Calculated properties

We ran rev-vdW-DF2 on Ru(tmm)(CO) adsorbed on Ru(0001) (tmm: trimethylenemethane) and found that its d_min(Ru_ads-Ru_surf) is 2.38 Å, its minimum bond length from adsorbed-species carbon to surface ruthenium is 2.00 Å, its d(C–H) in the adsorbate is 1.14 Å, its C–C bond length in the adsorbate is 1.46 Å, its r_max(Ru–C), adsorbate-internal bonds is 2.11 Å and its d(C–O) in the adsorbate is 1.19 Å.